formula	space group	case	theory	result
VSnS4	P21/c	-	DFT-PBEsol	cell parameter a 5.856 angstrom; lattice parameter b 6.183 angstrom; c-axis length 6.211 angstrom; ρ 4.405 g/cm³; mean nearest-neighbour distance 2.327 angstrom; lattice angle β of the conventional cell 92.86 degrees
Cu2GeS3	Imm2	Mo substituting for Cu, 1 in 10	DFT-r2SCAN	cell parameter a 3.850 angstrom; lattice parameter b 11.16 angstrom; c-axis length 5.230 angstrom; doped-site bond distance d_avg, averaged over the 4 nearest neighbours 2.288 angstrom; volume change per atom 2.296 %
Ba2SrMgO	P4/mmm	-	DFT-r2SCAN	cell parameter a 5.710 angstrom; c-axis length 5.125 angstrom
indium phosphide	-	As dopant on an In site, 1 in 16	DFT-r2SCAN	cell parameter a 5.906 angstrom; doped-site bond distance d_avg, averaged over the 4 nearest neighbours 2.549 angstrom; volume change per atom 0.115 %
Zr4NbZn3	P4/mmm	Cr substituting for Nb, 1 in 4	DFT-r2SCAN	cell parameter a 3.370 angstrom; c-axis length 13.20 angstrom; doped-site bond distance d_avg, averaged over the 14 nearest neighbours 3.068 angstrom; volume change per atom -1.111 %
MgCd5Te6	P2	-	DFT-r2SCAN	cell parameter a 6.567 angstrom; lattice parameter b 6.567 angstrom; c-axis length 10.29 angstrom
Sr2B2S5	P1	P dopant on a S site (site 5 of 5), 1 in 20	DFT-HSE06	cell parameter a 5.779 angstrom; lattice parameter b 6.041 angstrom; c-axis length 8.014 angstrom; average distance from the impurity site to its closest neighbour 1.843 angstrom; volume change per atom 0.471 %
PdNb2Se6	C2/m	-	r2SCAN+D3(BJ)	cell parameter a 12.53 angstrom; lattice parameter b 3.382 angstrom; c-axis length 10.44 angstrom
Zr3GeO8	I-42m	Hf substituting for Zr (8-fold site), 1 in 6	DFT-r2SCAN	cell parameter a 5.012 angstrom; c-axis length 10.46 angstrom; doped-site bond distance d_avg, averaged over the 8 nearest neighbours 2.188 angstrom; volume change per atom -0.570 %
Li2MgMnF6	R3	-	DFT-r2SCAN	cell parameter a 5.100 angstrom; c-axis length 13.89 angstrom
MoSSe	P3m1	Re substituting for Mo (next to 3 S and 3 Se), 1 in 12	r2SCAN+D3(BJ)	cell parameter a 3.236 angstrom; c-axis length 18.93 angstrom; doped-site bond distance d_avg, averaged over the 6 nearest neighbours 2.450 angstrom; volume change per atom -0.151 %
NaBiZr2O6	C2/m	-	DFT-HSE06	cell parameter a 11.21 angstrom; lattice parameter b 5.741 angstrom; c-axis length 5.663 angstrom
Y6BiSe5	C2/m	S dopant on a Se site (site 2 of 3), 1 in 15	DFT-r2SCAN	cell parameter a 7.163 angstrom; lattice parameter b 12.43 angstrom; c-axis length 7.169 angstrom; doped-site bond distance d_avg, averaged over the 6 nearest neighbours 2.755 angstrom; volume change per atom -0.513 %
MgPbSnSe3	P3m1	-	DFT-HSE06	cell parameter a 4.163 angstrom; c-axis length 10.30 angstrom; ρ 6.302 g/cm³; mean nearest-neighbour distance 2.906 angstrom; shortest nearest-neighbor distance 2.798 angstrom
LiBa2RuO6	Fm-3m	-	DFT-r2SCAN	cell parameter a 8.061 angstrom
Sc3In7	P-1	Hf substituting for Sc (next to 10 In and 2 Sc), 1 in 9	DFT-r2SCAN	cell parameter a 4.395 angstrom; lattice parameter b 6.309 angstrom; c-axis length 8.538 angstrom; doped-site bond distance d_avg, averaged over the 12 nearest neighbours 3.164 angstrom; volume change per atom -0.511 %
IrRhCuSi	F-43m	Pd dopant on a Cu site, 1 in 8	DFT-r2SCAN	cell parameter a 5.884 angstrom; doped-site bond distance d_avg, averaged over the 8 nearest neighbours 2.612 angstrom; volume change per atom 1.225 %
AgFeZr2F11	C2/m	Sb dopant on a Zr site, 1 in 4	DFT-r2SCAN	cell parameter a 9.501 angstrom; lattice parameter b 6.928 angstrom; c-axis length 7.671 angstrom; doped-site bond distance d_avg, averaged over the 7 nearest neighbours 2.250 angstrom; volume change per atom -2.055 %
RbTl2InBr4	P2/m	-	DFT-PBEsol	cell parameter a 8.088 angstrom; lattice parameter b 4.677 angstrom; c-axis length 8.098 angstrom
LaCuIrGe2	I-4m2	-	DFT-r2SCAN	cell parameter a 4.223 angstrom; c-axis length 10.43 angstrom
Ca2Ni4InSb3	P-4m2	-	DFT-r2SCAN	cell parameter a 4.340 angstrom; c-axis length 10.33 angstrom
Pd2AuZn	P4/mmm	Hg dopant on an Au site, 1 in 8	DFT-r2SCAN	cell parameter a 2.959 angstrom; c-axis length 6.909 angstrom; doped-site bond distance d_avg, averaged over the 12 nearest neighbours 2.894 angstrom; volume change per atom 0.482 %
Cd4ZnSSe4	R3m	-	DFT-HSE06	cell parameter a 4.240 angstrom; c-axis length 52.19 angstrom; ρ 5.291 g/cm³; mean nearest-neighbour distance 2.567 angstrom; shortest nearest-neighbor distance 2.465 angstrom
MgCd7Te8	R3m	Sb dopant on a Te site (site 2 of 8), 1 in 24	DFT-r2SCAN	cell parameter a 4.627 angstrom; c-axis length 90.65 angstrom; doped-site bond distance d_avg, averaged over the 4 nearest neighbours 2.769 angstrom; volume change per atom -0.152 %